Calculated properties

PBE+SOC predicts that ordered NbAs0.5P0.5 in Imm2 has a theoretical band gap of 0.00 eV.

When HfN (Fm-3m) is measured, the band gap is 0 eV (a metal, no gap). PBEsol predicts that rocksalt HfN in Fm-3m has a theoretical band gap of 0.00 eV.

PBE0@PBE predicts that Ge2 S1 Se1 Sn2 Te2 in P4mm (superlattice with a 1 + 1 repeat) (remark: doubtful: the step to a band edge, which was taken from another method's bands, may not hold here) has a theoretical band gap of 0.60 eV.

HSE06@PBE gives ordered MgTe0.5Se0.5 in P4/nmm (superlattice with a 4 + 4 repeat) a theoretical band gap of 1.40 eV.

LDA gives CuInI4 in P3m1 a theoretical band gap of 0.00 eV.

In the lab, Au0.5Pt0.5 (alloy) shows a band gap of 0 eV (metallic, no gap). LDA gives Au1 Pt1 in P-6m2 a theoretical band gap of 0.00 eV.

HSE06@PBE predicts that a sheet of Sb2 Se1 Te2 (2L, parallel orientation, Te eclipsing Te) has a theoretical band gap of 0.61 eV.

PBEsol gives Al1 As2 Co2 Cu2 Ga1 in Pm (superlattice with a 1 + 1 repeat) a theoretical band gap of 0.00 eV.

LDA predicts that a sheet of Mo1 S2 has a theoretical band gap of 1.78 eV.

PBE predicts that As1 Cr1 Ni1 in Pmm2 has a theoretical band gap of 0.00 eV.

optB88-vdW predicts that Ge2 Ni1 Pt1 in Pmn21 has a theoretical band gap of 0.00 eV.

HSE06@PBE predicts that F8 Mg1 Sr2 Zn1 in P4/mmm (superlattice with a 2 + 2 repeat) has a theoretical band gap of 6.48 eV.